DFT results

[PET-OMat-S (machine-learned potential)] Hf2CoNi3Si4 (space group Cm): mean atomic volume = 13 Å³/atom